Computed values

1. orthorhombic FKNb2O6Sr (#71): r2SCAN minimum Nb–O interatomic distance 1.76 Å, minimum Nb–F interatomic distance 2.41 Å, minimum Sr–F interatomic distance 2.63 Å, minimum Sr–O interatomic distance 2.63 Å, minimum K–O interatomic distance 2.76 Å
2. Y4RuGa (C2/c): r2SCAN minimum Y–Ru interatomic distance 2.78 Å, minimum Y–Ga interatomic distance 3.05 Å
3. CsCeMnTe3 (Cmcm): r2SCAN+rVV10 minimum Mn–Te interatomic distance 2.70 Å, minimum Ce–Te interatomic distance 3.18 Å, minimum Cs–Te interatomic distance 3.82 Å
4. monoclinic N4TaTi2Zr (#10): r2SCAN minimum Ti–N interatomic distance 2.12 Å, minimum Ta–N interatomic distance 2.20 Å, minimum Zr–N interatomic distance 2.24 Å